Relaxed structures from a DFT study of Ir on In's site in In2O3 (Ia-3)

They can include metastable forms and reference structures, such as a clean host or a free molecule. Learned potentials proposed many of the starting structures, and made any amorphous part.

A periodic cell (In63IrO96, charge +1, net moment 1 μB), relaxed in HSE06:
160
Lattice="0 -10.157 -10.157 0 -10.157 10.157 -10.157 0 10.157" pbc="T T T"
In -2.184 -10.185 -7.617
O -0.975 -11.588 -6.433
O -1.41 -8.811 -6.097
In -2.546 -12.36 -5.074
In 0 -10.165 -5.077
In 0.001 -5.079 -5.079
O -1.419 -13.895 -4.106
O -3.648 -8.815 -4.119
O -4.112 -11.577 -3.733
O -1.347 -11.13 -3.665
O -0.968 -6.502 -3.742
In 0.001 -12.704 -2.882
In -2.198 -15.243 -2.542
In -2.884 -10.156 -2.542
In -2.194 -5.082 -2.546
In -5.08 -12.704 -2.201
O -3.733 -14.27 -1.419
O -6.461 -11.136 -1.422
O -1.345 -9.186 -1.422
O -0.971 -13.841 -1.345
O -4.111 -8.741 -1.349
O -0.952 -3.648 -1.349
O -1.422 -16.63 -0.965
O -3.679 -11.505 -0.969
O -1.417 -6.415 -0.973
In -0.004 -15.241 0.006
In -2.543 -13.041 0
In -7.617 -12.341 -0.019
In -5.084 -10.155 -0.006
In 0.001 -10.157 -0.001
In -2.539 -7.961 -0.004
In -5.078 -5.079 -0.001
In -2.524 -2.877 -0.017
Ir 0.001 0 -0.001
O -1.329 -1.294 0.903
O -3.649 -16.58 0.976
O -1.422 -11.502 0.968
O -6.503 -8.812 0.958
O -3.656 -6.419 0.968
O -0.864 -19.034 1.287
O -4.12 -13.805 1.341
O -6.109 -11.57 1.347
O -8.917 -11.013 1.319
O -0.969 -8.732 1.342
O -4.097 -3.647 1.338
O -1.349 -14.266 1.417
O -3.741 -9.189 1.415
O -6.43 -6.052 1.422
O -1.345 -4.078 1.411
In -0.001 -12.696 2.195
In -5.074 -7.612 2.193
In -0.001 -2.538 2.187
In -2.884 -15.229 2.544
In -2.195 -10.154 2.536
In -7.278 -10.131 2.527
In -2.883 -5.071 2.536
In -5.091 -12.692 2.882
In -10.132 -7.633 2.883
In 0 -7.611 2.88
In -5.084 -2.544 2.885
O -1.336 -16.217 3.644
O -4.106 -16.652 3.734
O -6.423 -14.261 3.66
O -9.183 -13.808 3.725
O -0.97 -11.573 3.738
O -3.742 -11.126 3.651
O -8.808 -9.205 3.657
O -6.049 -8.731 3.73
O -4.104 -6.499 3.732
O -1.342 -6.04 3.654
O -6.424 -4.106 3.661
O -3.734 -0.977 3.652
O -3.661 -13.889 4.103
O -6.513 -11.492 4.095
O -1.417 -8.809 4.105
O -8.731 -6.43 4.108
O -3.66 -3.737 4.107
In -2.535 -17.432 5.067
In -5.076 -15.232 5.08
In -7.616 -13.04 5.082
In -2.545 -12.35 5.07
In -5.078 -10.157 5.078
In -7.61 -7.964 5.086
In -2.54 -7.274 5.074
In -5.08 -5.082 5.075
In 0.001 -5.079 5.078
In -7.621 -2.883 5.089
In -5.078 0 5.078
O -6.496 -16.578 6.048
O -1.425 -13.885 6.047
O -8.739 -11.506 6.051
O -3.643 -8.823 6.06
O -6.495 -6.426 6.052
O -6.052 -13.816 6.424
O -4.107 -11.583 6.425
O -9.186 -8.741 6.418
O -0.973 -6.507 6.431
O -6.05 -3.662 6.421
O -6.422 -19.338 6.504
O -3.731 -16.208 6.495
O -8.814 -14.274 6.502
O -1.348 -11.11 6.499
O -6.414 -9.189 6.505
O -3.733 -6.054 6.496
O -8.82 -4.097 6.512
In -5.072 -17.77 7.27
In -0.024 -12.681 7.272
In -5.065 -7.622 7.274
In -7.273 -15.243 7.62
In -7.96 -10.161 7.62
In -2.878 -10.184 7.629
In -7.271 -5.086 7.612
In -10.155 -17.777 7.968
In -5.082 -12.702 7.963
In -10.155 -7.619 7.961
O -8.81 -16.236 8.745
O -3.726 -14.262 8.734
O -6.415 -11.125 8.741
O -8.807 -6.049 8.738
O -6.058 -16.667 8.818
O -9.187 -11.583 8.813
O -1.239 -9.302 8.836
O -4.047 -8.745 8.809
O -6.036 -6.509 8.814
O -9.292 -1.28 8.869
O -6.5 -13.896 9.188
O -3.653 -11.503 9.198
O -8.733 -8.813 9.188
O -6.506 -3.734 9.18
O -8.826 -19.021 9.252
In -7.632 -17.438 10.173
In -7.617 -12.354 10.16
In -5.072 -10.16 10.162
In -2.539 -7.973 10.175
In -7.613 -7.273 10.155
In -10.152 -5.073 10.15
In -5.078 -5.079 10.156
O -8.739 -13.899 11.129
O -6.477 -8.809 11.125
O -8.734 -3.684 11.121
O -9.204 -16.667 11.505
O -6.045 -11.573 11.505
O -9.185 -6.474 11.5
O -8.811 -11.129 11.578
O -3.695 -9.179 11.577
O -6.423 -6.044 11.575
In -5.076 -7.61 12.356
In -7.962 -15.233 12.702
In -7.271 -10.158 12.697
In -7.958 -5.072 12.698
O -8.809 -9.184 13.821
O -9.188 -13.813 13.897
O -6.044 -8.738 13.888
O -6.508 -11.5 14.275
O -8.736 -6.42 14.262
In -10.156 -10.15 15.232
In -7.61 -7.954 15.229
O -8.746 -11.504 16.252
O -9.181 -8.726 16.588
In -7.972 -10.129 17.773

A periodic cell (In63IrO96), relaxed in HSE06:
160
Lattice="0 -10.157 -10.157 0 -10.157 10.157 -10.157 0 10.157" pbc="T T T"
In -2.178 -10.175 -7.634
O -0.97 -11.587 -6.425
O -1.418 -8.813 -6.074
In -2.54 -12.354 -5.082
In -0.002 -10.161 -5.081
In 0.001 -5.079 -5.079
O -1.42 -13.893 -4.108
O -3.653 -8.813 -4.114
O -4.107 -11.578 -3.737
O -1.344 -11.128 -3.661
O -0.969 -6.499 -3.738
In 0.001 -12.698 -2.885
In -2.197 -15.239 -2.541
In -2.883 -10.157 -2.542
In -2.191 -5.075 -2.541
In -0.017 -17.791 -2.179
In -5.081 -12.698 -2.198
O -3.735 -14.265 -1.421
O -6.424 -11.128 -1.431
O -1.343 -9.186 -1.422
O -0.97 -13.817 -1.345
O -4.105 -8.738 -1.347
O -0.957 -3.656 -1.343
O -1.429 -16.582 -0.972
O -3.659 -11.502 -0.971
O -1.417 -6.419 -0.97
In -0.004 -15.238 -0.004
In -2.54 -13.041 -0.001
In -7.633 -12.336 -0.018
In -5.08 -10.16 -0.005
In 0.001 -10.157 -0.001
In -2.539 -7.962 -0.002
In -5.078 -5.079 -0.001
In -2.513 -2.862 -0.007
Ir 0.001 0 -0.001
O -1.338 -1.299 0.927
O -3.651 -16.583 0.973
O -1.421 -11.501 0.971
O -6.501 -8.815 0.957
O -3.658 -6.42 0.969
O -0.927 -18.976 1.298
O -4.112 -13.811 1.343
O -6.073 -11.576 1.343
O -8.857 -11.085 1.337
O -0.971 -8.736 1.343
O -4.099 -3.648 1.339
O -1.346 -14.264 1.419
O -3.737 -9.188 1.417
O -6.43 -6.055 1.417
O -1.344 -4.084 1.418
In -0.001 -12.697 2.195
In -5.081 -7.617 2.191
In -2.884 -15.234 2.54
In -7.295 -10.151 2.513
In -2.195 -10.156 2.539
In -2.882 -5.071 2.534
In -5.086 -12.692 2.882
In -10.15 -7.644 2.861
In 0 -7.616 2.883
In -5.08 -2.541 2.883
O -1.339 -16.215 3.647
O -4.107 -16.654 3.736
O -6.419 -14.265 3.66
O -9.182 -13.809 3.731
O -0.969 -11.575 3.737
O -3.736 -11.127 3.657
O -8.813 -9.199 3.655
O -6.054 -8.739 3.726
O -4.107 -6.5 3.73
O -1.344 -6.044 3.653
O -6.425 -4.108 3.657
O -3.731 -0.974 3.651
O -3.657 -13.888 4.107
O -6.509 -11.497 4.099
O -1.419 -8.811 4.105
O -8.739 -6.431 4.102
O -3.66 -3.737 4.107
In -2.535 -17.431 5.07
In -5.075 -15.233 5.081
In -7.616 -13.041 5.079
In -2.54 -12.349 5.081
In -5.078 -10.157 5.078
In -7.616 -7.966 5.074
In -2.54 -7.273 5.076
In -5.081 -5.082 5.075
In 0.001 -5.079 5.078
In -7.621 -2.883 5.085
In -5.078 0 5.078
O -6.496 -16.577 6.048
O -6.499 -6.426 6.049
O -1.417 -13.884 6.054
O -8.737 -11.504 6.05
O -3.647 -8.818 6.057
O -6.049 -13.815 6.425
O -4.102 -11.575 6.43
O -9.187 -8.74 6.418
O -0.973 -6.505 6.425
O -6.048 -3.661 6.419
O -6.425 -19.34 6.504
O -3.73 -16.207 6.499
O -8.812 -14.27 6.502
O -1.342 -11.115 6.501
O -6.419 -9.188 6.498
O -3.736 -6.049 6.496
O -8.817 -4.1 6.509
In -5.076 -17.774 7.272
In -0.005 -12.671 7.295
In -5.07 -7.622 7.273
In -7.274 -15.243 7.621
In -7.961 -10.159 7.617
In -2.861 -10.163 7.643
In -7.272 -5.08 7.616
In -5.075 -12.698 7.965
In -10.155 -7.618 7.961
O -8.812 -16.231 8.738
O -3.726 -14.26 8.738
O -6.419 -11.126 8.738
O -8.81 -6.051 8.737
O -6.057 -16.667 8.817
O -9.185 -11.579 8.813
O -1.298 -9.23 8.818
O -4.083 -8.739 8.812
O -6.044 -6.503 8.812
O -9.229 -1.338 8.858
O -8.818 -19.015 9.229
O -6.498 -13.894 9.187
O -3.655 -11.5 9.198
O -8.735 -8.814 9.185
O -6.505 -3.732 9.182
In -7.643 -17.453 10.162
In -7.617 -12.353 10.158
In -5.076 -10.154 10.16
In -2.523 -7.979 10.174
In -7.616 -7.273 10.156
In -10.152 -5.077 10.159
In -5.078 -5.079 10.156
O -8.739 -13.895 11.126
O -6.497 -8.812 11.127
O -8.727 -3.733 11.127
O -9.199 -16.659 11.499
O -6.05 -11.577 11.502
O -9.186 -6.498 11.501
O -8.813 -11.129 11.578
O -3.732 -9.187 11.586
O -6.421 -6.05 11.577
In -10.139 -2.524 12.335
In -5.075 -7.617 12.353
In -7.965 -15.239 12.697
In -7.272 -10.157 12.697
In -7.959 -5.076 12.697
O -8.812 -9.187 13.816
O -9.187 -13.815 13.893
O -6.049 -8.737 13.892
O -6.502 -11.501 14.269
O -8.736 -6.422 14.264
In -10.153 -10.153 15.237
In -7.616 -7.96 15.237
O -8.738 -11.501 16.23
O -9.186 -8.728 16.581
In -7.978 -10.14 17.79
